Simulation summary

| formula | symmetry | system | theory | energy of the lowest unoccupied d state relative to the CBM (G0W0 on HSE06) [eV] |
|---|---|---|---|---|
| AlVO3 (aluminum vanadium oxide) | R-3, rhombohedral | start: HSE06 | spin-polarised G₀W₀@HSE06 | 0.00 |